Computed values

At the r2SCAN+rVV10 level, a substrate-free HfO2 film with a thickness of 8 cation layers, cut parallel to the (111) plane of the polar Pca21 crystal (polar c axis, 4 O replaced with F (2 F per O) on each face of a 45 Å² surface cell) (remark: not checked against measurements) shows a cation interlayer distance d_1,2, counted from the positive polar face of 3.183 Å, a cation interlayer distance d_2,3, counted from the positive polar face of 2.942 Å, a cation interlayer distance d_3,4, counted from the positive polar face of 2.954 Å, a cation interlayer distance d_4,5, counted from the positive polar face of 2.957 Å, a cation interlayer distance d_5,6, counted from the positive polar face of 2.953 Å and a cation interlayer distance d_6,7, counted from the positive polar face of 2.934 Å. At the r2SCAN+rVV10 level, a freestanding (001)-oriented monoclinic Hf0.5Zr0.5O2 (P21/c) thin film with a thickness of 6 cation layers (layered Hf/Zr ordering, 2 adsorbed H2O per face, 27 Å² surface cell) (remark: not checked against measurements; sensitive to the arrangement of H) shows a vertical distance from cation layer 1 to cation layer 2, counted from the face where the vacuum level is higher of 2.628 Å, a vertical distance from cation layer 2 to cation layer 3, counted from the face where the vacuum level is higher of 2.603 Å, a vertical distance from cation layer 3 to cation layer 4, counted from the face where the vacuum level is higher of 2.605 Å, a vertical distance from cation layer 4 to cation layer 5, counted from the face where the vacuum level is higher of 2.602 Å and a vertical distance from cation layer 5 to cation layer 6, counted from the face where the vacuum level is higher of 2.625 Å.